Calculated properties

At the the study of adsorption in the RPA (on RPBE's orbitals and structures) level, the (110) surface of B2 PdAl (Pm-3m) shows an energy of on-top CO relative to the most favourable alternative site in the random-phase approximation of -0.22 eV.
At the r2SCAN level, Mo2Ir2PtB5 (Imm2) shows a crystallographic density Dx of 12.77 g/cm^3, an energy relative to competing phases of 17 meV per atom, an atomisation energy per atom of 6.59 eV per atom and an electronic DOS g(EF) of 0.41 per eV per atom.